Computed values

r²SCAN predicts that a B-for-O substitution (next to 1 Ru) in Ba3Ru2BiO9 (space group P-3m1, #164) (substituted fraction x = 1/18) has a substitution energy of 5.35 eV. HSE06 gives a Zr3TaSi2(110) slab (space group Fmm2, #42) (4.5 Å slab) a density of states within about 0.2 eV of the Fermi level of 0.698 states/eV per atom. HSE06 gives Sr5In3 (space group Fmmm, #69) a density of states within about 0.4 eV of the Fermi level of 0.792 states/eV per atom. HSE06 gives the (11-20) surface of 1T-PdSe2 (space group P-3m1) (5.6 Å film) (remark: doubtful: it includes the strain energy of another functional's geometry) a surface energy of 0.70 J/m². HSEsol gives a sheet of InSbO3 (space group R-3) (2 layers) a calculated band gap of 4.24 eV. MACE-MPA-0 (machine-learned potential) gives a MnFe2Pt(100) slab (space group I4/mmm, #139) (7.2 Å slab) (remark: not the ground state) a surface energy of 2.18 J/m². PBEsol predicts that YBi3C6N12 (space group R3, #146) (remark: doubtful) has a hole mass (harmonic mean over directions) of 2.434 m_e. PBEsol predicts that a (110) surface slab of Y3ScIn4 (roughly 10 Å in thickness, outermost In sites occupied by Al) has a mean distance to the nearest neighbour of 3.092 Å, a height between the outermost atoms of 7.894 Å and a distance from a replaced site to the nearest atom of the rest of the film of 2.980 Å. MACE-MPA-0 (machine-learned potential) gives La2PtGa (space group P21/m, #11) (remark: without LO-TO splitting) a top optical phonon of 132 cm⁻¹. HSE12 predicts that the (100) face of strontium peroxide (SrO2) (space group Cmcm, #63) (10.3 Å slab) has a calculated smallest direct gap of 4.435 eV. optB88-vdW gives Ta2Nb3Au (space group Cmmm, #65) a density of states within about 0.4 eV of the Fermi level of 0.988 states/eV per atom. PBEsol gives MgSc2Zn (space group Fm-3m) an energy of formation of -0.17 eV per atom. r²SCAN gives a Fe-for-Si substitution in pentatitanium trisilicide (Ti5Si3) (space group P63/mcm, #193) (substituted fraction x = 1/12) a substitution energy of 2.81 eV. PBEsol predicts that ordered YSe0.25S0.75 (space group Cmmm, #65) has a density of states within about 0.4 eV of the Fermi level of 0.422 states/eV per atom. r2SCAN+SOC predicts that ordered Zr0.5Ti0.5IrCoZn (space group P-4m2, #115) (remark: doubtful: the average over energy may be far from the value at the Fermi level itself, and can even change the other way) has a density of states within about 0.4 eV of the Fermi level of 0.328 states/eV per atom. r²SCAN predicts that a Ni-for-Cu substitution in stannite copper zinc germanium sulfide (space group I-42m, #121) (substituted fraction x = 1/10) has a lattice constant a of 5.270 Å, a lattice constant c of 10.64 Å and a change in volume per atom of -0.230 %. r²SCAN gives Hg2Zn3S2Te3 (space group Imm2) (remark: doubtful: the gap is so narrow that the bands may be inverted) a mean electron mass of 0.06 electron masses. SCAN+rVV10 predicts that a SrCa2Te3(010) slab (space group Immm, #71) (9.6 Å slab) has an electron affinity of 2.60 eV. r²SCAN predicts that a neutral Co-on-Na antisite in Na2CoSe2 (space group Ibam, #72) (30 atoms per supercell) (remark: not the ground state) has a density of states within about 0.4 eV of the Fermi level of 0.206 states/eV per atom, a spin polarisation near the Fermi level of -50.46 %, a net spin moment of the cell of 20 μB and a largest spin moment on one atom of 2.312 μB. r²SCAN predicts that a neutral Pd-on-Co antisite in CoPdNi5 (space group I4mm, #107) (35 atoms per supercell) has a density of states within about 0.4 eV of the Fermi level of 1.098 states/eV per atom, a spin polarisation near the Fermi level of -72.23 %, a net spin moment of the cell of 27.99 μB and a largest spin moment on one atom of 2.008 μB. PET-MAD-S 1.6 (machine-learned potential) predicts that Sr2ZnPAs (space group P21/m, #11) has an energy of formation of -1.09 eV per atom. PBEsol predicts that a Sc-for-Pt substitution in fct CoPt (substituted fraction x = 1/16) has a substitution energy of -1.08 eV. r2SCAN+D3(BJ) predicts that a neutral Y-on-Mg antisite (site 2 of 3) in CaMg5Y4 (space group P4/mmm, #123) (40-atom cell, chemical potentials of the pure elements) (remark: doubtful: it includes the strain energy of another functional's geometry) has a defect formation energy of 0.86 eV. r2SCAN+D3(BJ) gives the (110) surface of Zr5TaZn4 (space group P4/mmm) (4.7 Å film) a calculated band gap of 0.00 eV.